First-principles data

Compound, Symmetry, System, Functional, Remark, "Change in relaxed ideal work of fracture per H atom (energy at the new surface minus that in the bulk, negative if embrittling) [eV]", Relative change in relaxed cleavage energy compared with the pristine crystal [%], Relaxed work of separation W_sep (both surfaces combined) [J/m2]
gallia, C2/m, "(100) cleavage through a layer of interstitial H, β-Ga2O3-type structure, b < c < a, β = 104°, 5.64 H/nm² (1 per primitive surface cell), charge-neutral cell, cleaved between atomic planes 1.83 Å apart, O-terminated on both faces", r2SCAN, not checked against measurements, -0.66, -43.7, 0.772